First-principles data

According to transition-state theory with Eckart tunneling on ωB97M-V//ωB97X-D3(BJ), the abstraction reaction SnCl2 + SiH3 → SnCl + SiH3Cl in the gas phase (remark: overstated, as the saddle lies below the reactants) has a log10 of the reaction probability per collision (100 °C, high-pressure limit) of -0.1, a log10 of the reaction probability per collision (200 °C, high-pressure limit) of -0.7, a log10 of the reaction probability per collision (300 °C, high-pressure limit) of -1.3 and a log10 of the reaction probability per collision (400 °C, high-pressure limit) of -1.7. At the transition-state theory on rev-vdW-DF2//r²SCAN+rVV10 level, the reaction HfCpCl3 → Hf(C5H5)Cl2* + Cl* (HfCpCl3 = trichloro(cyclopentadienyl)hafnium) on bare Mo(110) (1.12 nm² cell, gas at 10 Pa) (remark: this method missed its lab check on sticking probabilities; an upper limit; no saddle was found) shows a log10 of the reaction probability per collision (250 °C) of 0.0. According to transition-state theory on optB88-vdW//r²SCAN+rVV10, the reaction [C2H5O]* + MoOCl4 → Cl* + [C2H5O]MoOCl3 at a full inhibitor layer of ethanol (bound by EtOH → C2H5O* + ½ H2; 6.7 per nm²) on bare W(110) (1.48 nm² cell, gas at 10 Pa) (remark: not checked against measurements; a lower path may exist; each molecule is taken to wait as the bound ion; with estimated vibrations) has a log10 of the reaction probability per collision (400 °C) of 0.0. At the transition-state theory on r²SCAN+rVV10 level, the reaction [C4H9S]* + Hf(NMe2)4 → NMe2* + [C4H9S]Hf(NMe2)3 (Hf(NMe2)4 = tetrakis(dimethylamido)hafnium) at a full inhibitor layer of butanethiol (bound by BuSH + OH* → C4H9S* + H2O; 3.0 per nm²) on monoclinic ZrO2(-111), hydroxylated (4.5 bridging OH per nm²) (1.33 nm² cell, gas at 10 Pa) (remark: not checked against measurements; no saddle was found; the products lie above the transition state; with estimated vibrations) shows a log10 of the reaction probability per collision (250 °C) of -7.1. According to transition-state theory on HSE06-D3(BJ)//r²SCAN+rVV10, the reaction [C4H9S]* + MoO2Cl2 → Cl* + [C4H9S]MoO2Cl at a full inhibitor layer of butanethiol (bound by BuSH + OH* → C4H9S* + H2O; 4.1 per nm²) on amorphous MoO3 with 4.1 OH per nm² (a model of molybdenum's native oxide) (1.46 nm² cell, gas at 10 Pa) (remark: not checked against measurements; no saddle was found; one patch of a glass that a learned potential made; the products lie above the transition state; with estimated vibrations) has a log10 of the reaction probability per collision (400 °C) of -12.4. At the transition-state theory on r²SCAN+rVV10 level, the reaction MoCl5 → MoCl4* + Cl* at a full inhibitor layer of 1-hexyne (bound by BuCCH → C6H9* + ½ H2; 5.6 per nm²), less one molecule per cell, on bare TiN(100) (1.78 nm² cell, gas at 10 Pa) (remark: not checked against measurements; from a constrained structure, not a true saddle; the inhibitors move aside, over an unknown barrier; the top may be a constrained point on the way into the layer; with estimated vibrations) shows a log10 of the reaction probability per collision (400 °C) of 0.0. At the transition-state theory with Eckart tunneling on ωB97M-V//ωB97X-D3(BJ) level, the gas-phase ligand exchange Pt(acac)2 + AlH(CH3)2 → PtH(acac) + Al(acac)(CH3)2 (acac: acetylacetonate) (remark: not checked against measurements; overstated, as the saddle lies below the reactants; the pair may be trapped as a complex) shows a log10 of the reaction probability per collision (100 °C, high-pressure limit) of -2.7, a log10 of the reaction probability per collision (200 °C, high-pressure limit) of -3.3, a log10 of the reaction probability per collision (300 °C, high-pressure limit) of -3.7 and a log10 of the reaction probability per collision (400 °C, high-pressure limit) of -3.9. At the transition-state theory with Eckart tunneling on ωB97M-V//ωB97X-D3(BJ) level, the reaction Si(OCH3)4(g) + Si2H6(g) → CH3OSi(OCH3)(SiH3)OCH3(g) + SiH3OCH3(g) (remark: not checked against measurements) shows a log10 of the reaction probability per collision (100 °C, high-pressure limit) of -31.5, a log10 of the reaction probability per collision (200 °C, high-pressure limit) of -26.1, a log10 of the reaction probability per collision (300 °C, high-pressure limit) of -22.6 and a log10 of the reaction probability per collision (400 °C, high-pressure limit) of -20.0.